PuH2 (Fm-3m) by r2SCAN -> solar absorptance of an opaque sample 61 %, daylight transmittance of a 10 nm film 53 %, ⟨ε$_2$^inter⟩ (800–2500 nm) 13
C$_{10}$H$_{28}$Co$_2$N$_2$O$_{18}$ (P$\bar{1}$, triclinic) by r2SCAN+U+rVV10 -> N 2p PDOS per atom integrated over occupied states 2.3, band center ε_2p − E$_{VBM}$ of occupied N states -7.32 eV, H 1s PDOS per atom integrated over occupied states 0.5, band center ε_1s − E$_{VBM}$ of occupied H states -6.61 eV, Co 3d PDOS per atom integrated over occupied states 7.2, band center ε_3d − E$_{VBM}$ of occupied Co states -1.99 eV
Y$_3$Au$_5$Al$_6$ (Pmmn, orthorhombic) by r2SCAN -> Fermi-level density of states 0.38 per eV per atom
Ti$_5$C$_4$O (C2/m, monoclinic) by r2SCAN -> interband imaginary permittivity ε″ at 0.5 eV 23, interband imaginary permittivity ε″ at 0.75 eV 10, interband imaginary permittivity ε″ at 1 eV 12, interband imaginary permittivity ε″ at 1.25 eV 11, interband imaginary permittivity ε″ at 1.5 eV 9.6, interband imaginary permittivity ε″ at 2 eV 9.6
CsCl-type CoSi (Pm-3m) by r2SCAN -> average Bader volume of Co 10.8 Å³, average Bader volume of Si 10.3 Å³
NaHg(SO$_4$)F (C2/c, monoclinic) by r2SCAN -> energy spacing of the two uppermost valence bands 0.16 eV
Cu$_2$ZrTeS$_2$ (C2/m, monoclinic) by HSE06 -> calculated smallest valence-to-conduction band separation at the same k-point 0.75 eV, calculated band gap including spin-orbit coupling 0.62 eV, calculated minimum direct band gap with spin-orbit coupling 0.72 eV
Ca$_2$VWO$_6$ (I4/m, tetragonal) by r2SCAN+U -> average spin moment m$_s$ per V site including the moments it induces 2 μB, average spin moment m$_s$ per W site including the moments it induces 1 μB
Sc$_2$PtAuGa$_4$ (Amm2, orthorhombic) by r2SCAN -> second-order elastic constant C$_{44}$ 49.2 GPa, second-order elastic constant C$_{55}$ 72.1 GPa, second-order elastic constant C$_{66}$ 84.9 GPa
Mn$_4$Ir$_7$Ge$_6$ (Im$\bar{3}$m, cubic) by r2SCAN -> Mn 3d PDOS per atom integrated over occupied states 5.4, band center ε_3d − E$_F$ of occupied Mn states -3.37 eV, Ir 5d PDOS per atom integrated over occupied states 8.1, band center ε_5d − E$_F$ of occupied Ir states -3.12 eV, Ge 4s PDOS per atom integrated over occupied states 1.5, band center ε_4s − E$_F$ of occupied Ge states -9.37 eV
CuMg2O3 (C2/m) by r2SCAN -> linear pressure coefficient of E$_g$ -19.2 meV/GPa, calculated ∂E$_g$/∂(ln V) 2.70 eV, calculated hydrostatic deformation potential of the lowest direct gap (dE/d ln V) 2.91 eV, logarithmic volume derivative of the magnetic moment -0.12, bulk modulus B 140 GPa
Mg5ZnIn2 (P63/mmc) by r2SCAN -> V$_{zz}$ at the Zn nucleus -1.91 ×10²¹ V/m², Zn-site field-gradient asymmetry parameter 0.00, magnitude of C$_Q$(Zn) 5.63 MHz, highest nuclear quadrupole resonance frequency of zinc 1.69 MHz, V$_{zz}$ at the In nucleus 1.46 ×10²¹ V/m², In-site field-gradient asymmetry parameter 0.00
Co$_2$MnTe$_3$ (P2$_1$/m, monoclinic) by r2SCAN+rVV10 -> cobalt 3d density of states at the Fermi energy per eV per cobalt atom 0.57, manganese 3d density of states at the Fermi energy per eV per manganese atom 0.19, tellurium 5s density of states at the Fermi energy per eV per tellurium atom 0.007, tellurium 5p density of states at the Fermi energy per eV per tellurium atom 0.29
Cu$_2$CdO$_4$ (I4$_1$/a, tetragonal) by r2SCAN -> average electron effective mass 2.00 m_e
GaSBr (Pmn2$_1$, orthorhombic) by r2SCAN+rVV10 -> energy above hull (E$_{hull}$) 0.0 meV atom⁻¹, cohesive energy per atom 3.42 eV per atom, crystallographic density D$_x$ 3.97 g/cm^3
C$_2$H$_{18}$MnN$_2$O$_{12}$S$_2$ (P$\bar{1}$, triclinic) by r2SCAN+U+rVV10 -> volume 8 Å^3/atom